Simulation summary

Zr8AlIn (P4/m) was studied in r2SCAN meta-GGA, where its density of states within about 0.4 eV of the Fermi energy equals 1.005 states/eV per atom, its highest Γ-point phonon frequency of the simulation cell equals 281.5 1/cm and its mixing energy relative to Zr4Al and Zr4In in the I4/m structure equals -9.000 meV per atom.

ZrHfB4 (Pmmm) ((1,1) superlattice) was studied in HSE06 hybrid DFT, where its density of states within about 0.4 eV of the Fermi energy equals 0.084 states/eV per atom.

Within DFT (PBEsol), PbGe13 (I-4m2) is found to have a density of states within about 0.4 eV of the Fermi energy of 0.094 states/eV per atom, a G_VRH of 37.02 GPa, a VRH Young's modulus of 92.48 GPa, a c11 of 111.3 GPa, a c12 of 33.04 GPa and a c13 of 41.63 GPa.

Within r2SCAN meta-GGA, Al3Zn3Cu3NiCo2 (Cmm2) is found to have a density of states within about 0.4 eV of the Fermi energy of 0.301 states/eV per atom, a spin polarization ratio near the Fermi energy of -1.84 %, a highest Γ-point phonon frequency of the simulation cell of 348.3 1/cm, a maximum spin magnetic moment on a single atom of 1.141 μ_B and a mixing energy relative to NiCuZnAl and CoCuZnAl in the P4mm structure of -7.637 meV per atom.

Pt10SiGe (P-1) was studied in HSE06 hybrid DFT (remark: doubtful: the cells may differ in a second way, such as a distortion that only some of them made, so their differences needn't come from the stated change), where its density of states within about 0.4 eV of the Fermi energy equals 0.573 states/eV per atom.

Nb5HfN6 (P-6m2) was studied in HSE06 hybrid DFT, where its density of states within about 0.4 eV of the Fermi energy equals 0.165 states/eV per atom.

SnAu2Te3 (Cmc21) was studied in SCAN+rVV10, where its density of states within about 0.4 eV of the Fermi energy equals 0.397 states/eV per atom.

WRuCo4Si4 (Cmmm) was studied in HSE06 hybrid DFT, where its density of states within about 0.4 eV of the Fermi energy equals 0.497 states/eV per atom, its G_VRH equals 53.78 GPa, its VRH Young's modulus equals 150.2 GPa, its highest Γ-point phonon frequency of the simulation cell equals 541.3 1/cm, its Poisson's ratio (Hill) equals 0.396 and its longitudinal sound velocity v_l (polycrystalline) equals 5.963 km/s.

Within DFT (PBEsol), Mn2FeCoAl8 (I4/mmm) is found to have a density of states within about 0.4 eV of the Fermi energy of 0.542 states/eV per atom, a spin polarization ratio near the Fermi energy of -26.89 % and a maximum spin magnetic moment on a single atom of 0.993 μ_B.

BiAu4Sr4Sb3 (P-43m) was studied in HSE06 hybrid DFT, where its density of states within about 0.4 eV of the Fermi energy equals 0.038 states/eV per atom and its mixing energy relative to SrAuBi and SrAuSb in the F-43m structure equals 1.528 meV per atom.

NiRhCoAl (Pmmm) was studied in r2SCAN meta-GGA, where its density of states within about 0.4 eV of the Fermi energy equals 0.679 states/eV per atom, its spin polarization ratio near the Fermi energy equals -53.39 % and its maximum spin magnetic moment on a single atom equals 2.003 μ_B.

Within MS-PBEl, NbB (P21/m) is found to have a density of states within about 0.4 eV of the Fermi energy of 0.238 states/eV per atom.

Within r2SCAN meta-GGA, ZnCuIr2 (P4mm) is found to have a density of states within about 0.4 eV of the Fermi energy of 0.691 states/eV per atom.

Within BEEF-vdW, WCr2 (Fmmm) is found to have a density of states within about 0.4 eV of the Fermi energy of 0.750 states/eV per atom.

Within LDA+U, ZnCu3O4 (P-43m) is found to have a density of states within about 0.4 eV of the Fermi energy of 0.803 states/eV per atom.

Pb5SnPt6 (R32) ((0001) biaxial strain, ε = -2.25%) was studied in r2SCAN+SOC, where its density of states within about 0.4 eV of the Fermi energy equals 0.435 states/eV per atom, its energy difference ΔE with respect to the unstrained lattice equals 14.67 meV per atom and its average in-plane stress (tensile positive) equals -4.838 GPa.